Simulation summary

According to r2SCAN, triclinic Li$_{3}$NpTi$_{2}$S$_{6}$ (P$\bar{1}$, #2) has a Np spin moment magnitude (with SOC) of 3.21 Bohr magnetons, a Ti spin moment magnitude (with SOC) of 0.89 Bohr magnetons and a net μ$_{spin}$ (SOC) of 5.87 μB per formula unit.